Computed values

[PET-OMAD-S (machine-learned potential)] intermetallic CdCu2Zn4 (space group I4/mmm): G_VRH = 22.01 GPa, modulus of elasticity (Hill average) = 61.45 GPa, C11 = 127.6 GPa, C12 = 106.6 GPa, C13 = 59.43 GPa, C33 = 178.3 GPa
[r2SCAN] Pb5Ge2S5Se2 (space group R3m): formation energy from the elements = -0.52 eV atom⁻¹